DFT results

formula	space group	case	theory	total magnetic moment per atom [μB per atom]
U2Pd2Sn	P4/mbm	-	MS-PBEl	0.88
Ni5PdFe2	Pbam	biaxial ε_∥ = -1%, (001) plane	DFT (PBEsol)	1.17